Simulation summary

CaSn2Br6 (space group C2/m), sheet, 3-layer-thick film by r²SCAN-L => computed band gap Eg 2.6 eV
Rb2SrSnTe4 (001) (space group I-42m), t_film = 11.9 Å by DFT-PBEsol => computed band gap Eg 0.9 eV